First-principles data

HSE06 hybrid DFT run on magnesium vanadium oxide (MgVO3) (Cmcm, No. 63), Ni_{Mg} center, site fraction 1/6 finished: calculated maximum bandgap in the neighbourhood of the Fermi energy = 3.541 eV, calculated electronic gap between occupied and empty levels = 3.541 eV, net spin magnetization integrated over the cell = 8 Bohr magnetons, maximum spin magnetic moment on a single atom = 1.728 Bohr magnetons
DFT (PBEsol) run on LaCrAs2, (11-20) film, about 8 Å thick (on the ordered crystal's own axes), with Sm for the outermost La finished: net magnetization = 1.41 μB per atom
PBEsol+DMFT run on Sr2MnO3F(100) surface (P4/nmm, No. 129), film 9.5 angstroms in thickness (remark: not the ground state) finished: largest long-lived d-shell local moment in the paramagnetic state = 3.885 Bohr magnetons, largest instantaneous d-electron local moment = 3.974 Bohr magnetons
MS-PBEl run on WTi2Al3 intermetallic (Amm2, No. 38) finished: density of states N(E) averaged over approximately EF ± 0.4 eV = 0.698 states/eV per atom